First-principles data

rev-vdW-DF2 gives the reaction MoCl5* + Al* → MoCl4* + AlCl* on Mo(110) precovered with 14.3 Al per nm² (supercell area of 1.12 nm²) (remark: this method missed its lab check on clean surfaces' barriers; a lower path, on which other bonds change too, may exist; the clean surface's value is doubtful) an energy of the transition state less that on the clean surface, both relative to the gas of 3.02 eV.

rev-vdW-DF2 predicts that the reaction NiCp(NO)* → Ni(Cp)* + NO* on Al/Ni-terminated NiAl(110) precovered with 12.8 Al per nm² (supercell area of 0.94 nm²) (remark: this method missed its lab check on clean surfaces' barriers; the surface itself rearranges; it binds differently on the clean surface) has an energy of the transition state less that on the clean surface, both relative to the gas of -1.04 eV.

DD-PBE0 on HSE06 geometries gives a Be–Mg defect pair (Be_Ga–Mg_Ga) in beta-Ga2O3 (space group C2/m) (charge -1, spin 1/2, on the Ga site with 4 O at a mean 1.84 Å and the Ga site with 6 O at a mean 2.00 Å, about C1 symmetry, nucleus: Be with 4 O at 1.63 to 1.73 Å, part of the defect, 1.73 Å from the atom with the most spin) an isotropic ⁹Be hyperfine coupling a of 3.49 MHz, an axial ⁹Be hyperfine coupling b (A∥ = a + 2b) of -1.31 MHz, a quadrupole coupling eQVzz/h of ⁹Be of 0.77 MHz and a net spin on the atom (in its Voronoi cell) of -0.009 electrons.

hybrid DFT (HSE06) gives Sr on the Zr site in monoclinic ZrO2 (space group P2_1/c) (charge -1, spin 1/2, about C1 symmetry, nucleus: Zr with 7 O at 2.05 to 2.25 Å, 3.14 Å from the atom with the most spin) (remark: this charge is never the stable one; the isotropic part is numerically unsure by about 3 MHz; the isotropic part lacks core polarization) a principal ⁹¹Zr hyperfine value (smallest in size) of 3.90 MHz, a principal ⁹¹Zr hyperfine value (middle in size) of 3.98 MHz and a principal ⁹¹Zr hyperfine value (largest in size) of 4.38 MHz.

r2SCAN+rVV10 gives layered hexagonal (held flat) Al0.67Sc0.33N with Zn on 2.08% of the cation sites and O on 2.08% of the anion sites (stress-free, one quasi-random Al31Sc16ZnN47O cell) an effective coordination number of N of 4.6, a mean bond length of N of 2.013 Å, an effective coordination number of O of 4.4 and a mean bond length of O of 2.051 Å.

hybrid DFT (HSE06) gives the F-decorated V_O near the interface between amorphous Al2O3 and the (-201) face of β-Ga2O3 (at a depth of 0.7 Å in amorphous Al2O3 from interface 2) (remark: one site in one model; a lower structure may be missing; not checked against measurements) a binding energy (positive if bound) relative to a free F atom (Fermi level at the VBM of β-Ga2O3) of 2.38 eV and a binding energy (positive if bound) relative to a free F atom (Fermi level at mid-gap of β-Ga2O3) of 4.48 eV.

DFT (r2SCAN) gives an O atom (bonded to 3 Ga; 2.36 Å from the defect) at an O vacancy with two H 2.2 and 4.7 Å away (charge +2; as one H on metal and a hydroxyl; the missing O was bonded to 2 In, 1 Ga and 1 Zn; the metals nearest to the vacant site are Zn at 2.0 Å, Ga at 2.1 Å, In at 2.5 Å, In at 2.9 Å and Ga at 3.2 Å) in amorphous In-Ga-Zn oxide (In:Ga:Zn = 1:2:1) (remark: such values missed their lab check; a learned potential made the glass) a quadrupole coupling C_Q of ¹⁷O of 5.51 MHz and a field-gradient asymmetry η of 0.42.

HSE06 on r2SCAN geometries predicts that an In atom (bonded to 5 O; to 6 O without the defect; 4.00 Å from the defect) at an O vacancy (charge +2; the missing O was bonded to 1 Ga and 2 Zn; nearest metals Zn at 2.4 Å, Zn at 2.5 Å, Ga at 3.0 Å, Zn at 3.1 Å and Ga at 3.3 Å) in amorphous oxide with a metal composition of In:Ga:Zn = 1:1:2 (remark: such values missed their lab check, which had only other elements; a learned potential made the glass) has a quadrupole coupling C_Q of ¹¹⁵In of 184 MHz.

DFT (r2SCAN) predicts that an In atom (bonded to 5 O; 2.59 Å from the defect) at an O vacancy (charge +2; the missing O was bonded to 2 In and 1 Ga; nearest metals Ga at 2.3 Å, In at 2.5 Å, In at 2.6 Å, Zn at 2.9 Å and In at 3.1 Å) in amorphous oxide with a metal composition of In:Ga:Zn = 3:2:1 (remark: such values missed their lab check, which had only other elements; a learned potential made the glass; the sign means little, as η is near 1) has a quadrupole coupling C_Q of ¹¹⁵In of -243 MHz and a field-gradient asymmetry η of 0.91.

hybrid DFT (HSE06) gives interstitial O in non-crystalline InGaZnO4 (where the defect of charge 0 is a peroxide species, first O coordinated to Ga at 1.88 Å and Zn at 2.07 Å, second to Zn at 2.00 and 2.22 Å) (remark: a learned potential made the glass; not checked against measurements, and a related check on crystals missed; the RPA puts such levels lower in energy; one site in one model; includes a lasting rearrangement of the glass) a transition level below conduction band (0/-2) of 1.17 eV.

rev-vdW-DF2 gives NiCp2 adsorbed on bare RuAl(110) (non-dissociative adsorption, θ = 1.00 nm⁻²) (remark: the same calculation in r2SCAN+rVV10 missed its lab check; partly dissociated, with a bond stretched by over 18%) an adsorption energy (negative if bound) of -3.54 eV.

hybrid DFT (HSE06) predicts that Sr on the Al site in wurtzite AlN (space group P6_3mc) (charge +1, spin 1, about Cs symmetry, nucleus: Sr with 5 N at 2.28 to 2.90 Å, part of the defect, 2.3 Å from the atom with the most spin) (remark: the isotropic part lacks core polarization) has a principal ⁸⁷Sr hyperfine value (smallest in size) of -14.3 MHz, a principal ⁸⁷Sr hyperfine value (middle in size) of -26.4 MHz and a principal ⁸⁷Sr hyperfine value (largest in size) of -38.9 MHz.